Computed values

formula, case, functional, remark, result
"NF3 adsorbed on hydroxylated α-Al2O3(0001), with 15.3 bridging OH per nm²", "coverage 0.73 per nm², intact", r²SCAN+rVV10, -, closest-contact distance between adsorbate N and surface H atoms not bonded to each other 2.44 Å; largest change in d(F–N) from the free to the adsorbed molecule 0.006 Å
atomic N on NH2/NH3-covered GaN(0001) (NH2 on 75% and NH3 on 25% of top Ga atoms), adsorbate surface density 0.95 × 10¹⁸ m⁻², r²SCAN+rVV10, "the slab has an unscreened polarization field; at best metastable, as a reacted form is lower in r2SCAN+rVV10", closest-contact distance between adsorbate N and surface H atoms not bonded to each other 2.59 Å
"SiH3(NMe2) adsorbed on AlN(0001), with NH2 on three in four of the top Al atoms and NH3 on the rest", "non-dissociative adsorption, θ = 1.00 nm⁻²", r²SCAN+rVV10, the slab has an unscreened polarization field, closest-contact distance between adsorbate N and surface H atoms not bonded to each other 2.48 Å; largest change in d(Si–N) from the free to the adsorbed molecule 0.017 Å
NH2 on 4H-SiC(0001) terminated by one H atom per surface Si atom, "non-dissociative adsorption, θ = 1.02 nm⁻²", r²SCAN+rVV10, "at best metastable, as a reacted form is lower in r2SCAN+rVV10", closest-contact distance between adsorbate N and surface H atoms not bonded to each other 2.33 Å; largest change in d(N–H) from the free to the adsorbed molecule 0.001 Å
"ZrCp(NMe2)3 adsorbed on Si(100)-(2×1), with one H on each dimer atom", "non-dissociative adsorption, θ = 0.85 nm⁻²", r²SCAN+rVV10, -, closest-contact distance between adsorbate N and surface H atoms not bonded to each other 2.47 Å; largest change in d(Zr–C) from the free to the adsorbed molecule -0.017 Å; largest change in d(C–H) from the free to the adsorbed molecule 0.012 Å; largest change in d(Zr–N) from the free to the adsorbed molecule 0.011 Å
SiH3(NMe2) adsorbed on α-cristobalite SiO2(101) with 4.9 Si-CH3 per nm², "non-dissociative adsorption, θ = 0.61 nm⁻²", r²SCAN+rVV10, -, closest-contact distance between adsorbate N and surface H atoms not bonded to each other 2.34 Å; largest change in d(Si–H) from the free to the adsorbed molecule -0.012 Å
N2 adsorbed on amorphous Si3N4 with 4.3 NH2 and 4.3 NH per nm², "coverage 0.86 per nm², intact", r²SCAN+rVV10, "one small patch, and a learned potential made the glass; the surface is metastable, as it has a lower form", "closest-contact distance between adsorbate N and surface H atoms not bonded to each other 2.50 Å; largest N-N bond length change, adsorbed minus free molecule 0.000 Å"